crystal; space group; case; theory; remark; result
hexagonal MoWS2Se2; P-6m2; +2% axial strain along [1-100] at fixed cross-section; PET-OMat-S+D3(BJ) (machine-learned potential); -; "strain energy Es 4.508 meV atom⁻¹; longitudinal stress in uniaxial tension (+) or compression (−) 3.793 GPa"
V2WCN2; Amm2; +3% biaxial strain in the (001) plane; PBEsol; doubtful; strain energy Es 41.22 meV atom⁻¹
tetragonal CuCl; I41/amd; under uniaxial strain of +1.6% in the [100] direction; PBEsol; -; "strain energy Es 0.153 meV atom⁻¹; longitudinal stress in uniaxial tension (+) or compression (−) 0.272 GPa"
hexagonal PbTe; P63/mmc; biaxially strained by -3% in the (0001) plane; GFN1-xTB (tight binding); -; "strain energy Es 13.08 meV atom⁻¹; mean in-plane stress σ∥ (positive = tensile) -2.348 GPa"